First-principles data

Task: estimate the r²SCAN+rVV10 result for the (310) surface of La5SnSe4 (space group I4/m).
Answer: E<sub>surf</sub> 0.7 J/m2

Q: What does r²SCANh give for Cd<sub>8</sub>CrGe<sub>7</sub>P<sub>16</sub> (space group No. 82)?
A: The crystal density is 4.56 g cm⁻³ and the signed distance to the hull of all other phases (positive above) is 45 meV/atom.

Task: estimate the DFT (r2SCAN) result for HoPr<sub>2</sub>Si<sub>2</sub> (space group No. 127) (remark: 4f moments left out; the magnetic order is undecided).
Answer: magnetization M 0.1 μ_B/atom

Q: What does HSE06, as a correction to r²SCAN+rVV10 give for a (11-1) slab of ordered Sc<sub>0.25</sub>In<sub>0.75</sub>N (space group No. 8) (remark: from the mean of two faces 0.8 eV apart)?
A: The HSE06 ionization potential of the most stable surface is 5.47 eV and the electron affinity (EA) from the HSE06 hybrid functional is 3.74 eV.